Simulation summary

Rb2LiIrI2Br4 (C2/m, no. 12); r2SCAN (remark: doubtful); harmonic mean of the directional hole effective masses 2.179 m0